Calculated properties

Crystal  Symmetry  Theory  Total magnetic moment per atom [Bohr magnetons per atom]
V3B2S2  P-3m1  DFT (PBE)  0.00